DFT results

a free-standing (100) film of 6 cation layers cut from antipolar orthorhombic (Pbca) Hf0.5Zr0.5O2, indexed on a 10.0 × 5.2 × 5.1 Å cell, Hf and Zr in alternate planes, at -3% biaxial strain, bare / r2SCAN+rVV10 (remark: not checked against measurements; it may have no barrier to the lower form; only metastable) / magnitude of the in-plane cation–anion polar displacement at the film center: 0.212 Å / magnitude of the out-of-plane cation–anion polar displacement at the film center: 0.005 Å